CaLaP in I4/mmm by r²SCAN+rVV10 → d ln M/d ln V -4.42, bulk modulus B 58.3 GPa
Ti₅Nb₃ in Pmm2 by r2SCAN → bulk modulus B 121 GPa
MgHgZn₂Se₄ in I4̄2m by r²SCAN+rVV10 → shear modulus G 20.6 GPa, elastic modulus 55.3 GPa, Poisson ratio (ν) 0.34, ρ 5.62 g/cc, bulk modulus B 59.0 GPa, universal anisotropy 0.94
V₃MoRu in C2/m by r2SCAN → Im ε_inter at ħω = 0.5 eV 66, Im ε_inter at ħω = 0.75 eV 53, Im ε_inter at ħω = 1 eV 47, Im ε_inter at ħω = 1.25 eV 44, Im ε_inter at ħω = 1.5 eV 42, Im ε_inter at ħω = 2 eV 34
KSbSiS₄ in P2₁/c by r²SCAN+rVV10 → average net Bader charge per K atom 0.85 e, average net Bader charge per Sb atom 1.32 e, average net Bader charge per Si atom 2.70 e, average net Bader charge per S atom -1.22 e
Ca₂Sc₂CBi₂ in I4/mmm by HSE06 → calculated E_g^SOC 0.00 eV
Y₃Ir₃Al in Cmcm by r2SCAN → g(E_F) 0.53 per eV per atom
SrLaO2Br in Cmcm by r2SCAN → volume per atom 22.9 Å³/atom
SiCl₃F in Pnma by r²SCAN+SOC → valence-band spin splitting Δ_v 0.00 meV, valence-band spin-splitting strength α_v 0.00 eV Å, conduction-band spin splitting 0.00 meV, linear spin-splitting coefficient of the conduction band 0.00 eV Å
IrPdIn₂ in P4/mmm by r2SCAN → occupation n_5p per In atom 2.1, occupied In 5p band center relative to the Fermi level -4.45 eV
Ca₄AsSe₂I in P2/m by r²SCAN+rVV10 → volume per atom 27.7 Å³/atom
MnIn₃O₆ in R3̄ by r²SCAN+U → occupation n_3d per Mn atom 4.9, occupied Mn 3d band center relative to the valence band maximum -3.93 eV, occupation n_5s per In atom 0.5, occupied In 5s band center relative to the valence band maximum -6.39 eV, occupation n_5p per In atom 0.7, occupied In 5p band center relative to the valence band maximum -4.68 eV